DFT results

* monoclinic bismuth zinc titanate (Cm, #8), hole transport: HSE06 + spin-orbit coupling S (300 K, doping 1e+18 cm⁻³) 553 μV K⁻¹, S (300 K, doping 1e+19 cm⁻³) 355 μV K⁻¹, S (300 K, doping 1e+20 cm⁻³) 158 μV K⁻¹, S (300 K, doping 1e+21 cm⁻³) 25 μV K⁻¹